r2SCAN+rVV10//rev-vdW-DF2 predicts that the reaction BHF2* → BF2* + H* on Ru(0001) (remark: not checked against measurements) has a reaction energy at infinite separation of the adsorbed species of -0.11 eV.
r2SCAN+rVV10//rev-vdW-DF2 gives CH3CC on the Si-terminated (110) surface of Mo3Si (remark: the same calculation in rev-vdW-DF2 missed its lab check) a ΔEf [CH4(g)/H2(g) reference] of 3.78 eV.
r2SCAN-D4//ωB97X-D3(BJ) predicts that gaseous GeH3F (name: fluorogermane) (remark: this method's mean absolute error is over its lab check's limit) has a first vertical ionization energy of 12.01 eV.
transition-state theory on HSE06-D3(BJ)//r2SCAN+rVV10 predicts that the reaction N-GaMe2* + NH2 → N-GaMe(CH2)* + NH3 (hydrogen abstraction by a radical; following N-H* + GaMe3 → N-GaMe2* + CH4; the grafted Ga is bonded to one N and one NH2 of the surface) on GaN (10-10) facet with one Ga–NH2 bond per top Ga and one N–H bond per top N (0.99 nm² cell) (remark: not checked against measurements) has a log10 of the gas-surface reaction rate per available site (s⁻¹) at a reactant partial pressure of 1 Torr and 100 °C of 2.5, a log10 of the gas-surface reaction rate per available site (s⁻¹) at a reactant partial pressure of 1 Torr and 200 °C of 2.5, a log10 of the gas-surface reaction rate per available site (s⁻¹) at a reactant partial pressure of 1 Torr and 300 °C of 2.6, a log10 of the gas-surface reaction rate per available site (s⁻¹) at a reactant partial pressure of 1 Torr and 400 °C of 2.6, a log10 of the first-order rate constant in s⁻¹ for barrier crossing from the adsorbed state at 100 °C of 8.3 and a log10 of the first-order rate constant in s⁻¹ for barrier crossing from the adsorbed state at 200 °C of 8.7.
detailed balance with unit sticking on r2SCAN+rVV10//rev-vdW-DF2 gives CH3CCH on the Al-terminated (110) surface of Al3Ti (remark: the same calculation in rev-vdW-DF2 missed its lab check on binding energies) a log10 of the desorption rate constant in s⁻¹ at 200 °C of -5.0, a log10 of the desorption rate constant in s⁻¹ at 300 °C of -1.1 and a log10 of the desorption rate constant in s⁻¹ at 400 °C of 1.6.
r2SCAN gives La_Ta substitutional defect in amorphous Ta4N5 (mean over sites) (remark: not checked against measurements; a learned potential made the glass) a substitution energy relative to bulk La and bulk Ta of 0.11 eV.
PBEsol gives tetragonal (P42/nmc) ZrO2 with Al on 3.12% of the cation sites, Ga on 3.12% of the cation sites and compensating vacancies on 1.56% of the O sites (stress-free, one quasi-random Zr30AlGaO63 cell) (remark: not checked against measurements) a shortest pseudocubic lattice parameter of 5.056 Å, a median of the three pseudocubic lattice parameters of 5.057 Å and a longest pseudocubic lattice constant of 5.169 Å.
ωB97M(2)//PBE0-D3(BJ) gives the gas-phase reaction Ga(guan)3 → Ga(guan)2 + guan (guan: N,N'-diisopropyl-2-dimethylamidoguanidinato) (remark: not checked against measurements) a BDE_298 of 336.4 kJ mol⁻¹.